DFT-PBEsol gives an N vacancy in a sandwich of monoclinic HfO2(001) between TiN(111) electrodes (1.1 angstrom beneath interface no. 1 within the electrode, bonding partners 6 Ti, 6.3×10¹³ per square centimetre) (remark: one site in one model; not checked against measurements) an E_form (EF = electrode Fermi level, μ referenced to molecular N2) of 3.58 eV. DFT-r2SCAN predicts that Al on Ta's site in a stack of monoclinic HfO2(001) between TaN(001) electrodes (electrode termination layer at interface 1, bonded to 4 N and 1 O atoms, sheet density 7.5×10¹³/cm²) (remark: one site in one model; includes a wider rearrangement of the stack; not checked against measurements) has a formation energy at the electrode's Fermi level (against fcc Al and bcc Ta) of -0.14 eV.